At the ωB97M-V/SMD//B3LYP-D4 level, the first transition state in the aqueous cleavage of the Si-C bond of SiH-CH2 at a corner of the cage Si4(CH2)6, whose other corners bear H (a cluster model of SiC) by water (3 further explicit waters, in pure water, associative path; at this point: Si-O forms and 2 H transfers) shows a WBI of the Si–C bond to the leaving group of 0.76, an intrinsic atomic orbital partial charge on the central silicon atom of 1.28 e, a leaving-carbon IAO charge of -1.08 e and a WBI(Si–O, forming) of 0.54.